| Formula | Symmetry | Case | measured | Theory | Result |
|---|---|---|---|---|---|
| GdCo3B2 | P6/mmm, no. 191 | - | - | r2SCAN | formation energy from the elements -0.37 eV atom⁻¹ |
| Rb2AgInCl6 double perovskite | Fm-3m, no. 225 | - | - | r2SCAN+rVV10 | net magnetic moment μ 0.00 μB/atom |
| BaCuTe2 | P21/c, no. 14 | - | - | r2SCAN+rVV10 | formation energy from the elements -1.02 eV atom⁻¹ |
| Gd5Ga3 | I4/mcm | - | - | r2SCAN | formation energy from the elements -0.54 eV atom⁻¹ |
| Rb2Sn2S3 | I213, no. 199 | - | - | r2SCAN+rVV10 | bulk modulus K 14 GPa |
| Zr3N3I2 | Immm, no. 71 | - | - | r2SCAN+rVV10 | formation energy from the elements -1.53 eV atom⁻¹ |
| CsPb | P42/n | - | - | r2SCAN | ρ 4.50 g/cm^3; cohesive energy Ec 1.97 eV atom⁻¹ |
| Pd2Pb15 | I4/m, no. 87 | - | - | r2SCAN | average volume per atom 29.4 Å^3/atom |
| Sr2CoSi2O7 | P-421m | - | - | r2SCAN+U | ρ 4.01 g/cm^3; signed distance to the hull of all other phases (positive above) -17 meV/atom |
| V2NiSb6 | I4/m | - | - | r2SCAN | formation energy from the elements 0.01 eV atom⁻¹ |
| FeOsF8 | C2/m, no. 12 | - | - | r2SCAN+U | ρ 5.04 g/cm^3 |
| BiTi6S8 | P-6, no. 174 | - | - | r2SCAN | formation energy from the elements -1.45 eV atom⁻¹ |
| potassium yttrium carbonate | P-6, no. 174 | - | - | r2SCANh | formation energy from the elements -2.29 eV atom⁻¹ |
| Ca5Fe3O8 | F222, no. 22 | gap: HSE06, wavelength: 589, thickness: 500 | - | r2SCAN+U | calculated Kane energy at the minimum direct band gap 0.00 eV |
| Cs2Mg(TeO3)2 | R-3m, no. 166 | - | - | DD-r2SCANH with spin-orbit coupling | lowest direct band-to-band transition energy minus band gap in DD-r2SCANH 0.05 eV |
| iridium heptafluoride | Aea2, no. 41 | - | - | r2SCAN | net magnetic moment μ 0.00 μB/atom |
| perite PbBiO2Cl | - | - | - | PBE | formation energy from the elements -1.27 eV atom⁻¹ |
| hexagonal potassium bismuthide | P63/mmc, no. 194 | - | - | PBE | net magnetic moment μ 0.00 μB/atom |
| CaF2·6H2O | R-3, no. 148 | - | - | r2SCAN+D3 | average volume per atom 7.6 Å^3/atom |
| UNSe | P4/nmm, no. 129 | - | - | PBE | ρ 10.70 g/cm^3; signed distance to the hull of all other phases (positive above) -142 meV/atom; cohesive energy Ec 6.12 eV atom⁻¹; DOS at the Fermi level 1.57 per eV per atom |
| La2CoMnO6 | R-3 | transition: Curie | - | PBE force theorem, mean field | Curie temperature TC in the mean-field approximation (force theorem) 467 K |
| AgCoF4 | Cmmm | - | - | r2SCAN+U | highest magnetic moment on any atom 3.03 Bohr magnetons; magnetic polarization J 0.00 T; FM stabilisation energy against the most favourable competing order -7 meV per magnetic atom |
| InPBr | P-3m1 | - | - | r2SCAN+rVV10 | ρ 4.18 g/cm^3; signed distance to the hull of all other phases (positive above) 105 meV/atom; cohesive energy Ec 3.06 eV atom⁻¹ |
| trigonal GST124 | - | - | formation enthalpy = -79.14 kJ/mol (layered tetradymite-like, 298 K, silver-saturated, extrapolated from 455-505 K, EMF of galvanic cells) | optB86b-vdW | formation energy from the elements -0.11 eV atom⁻¹ |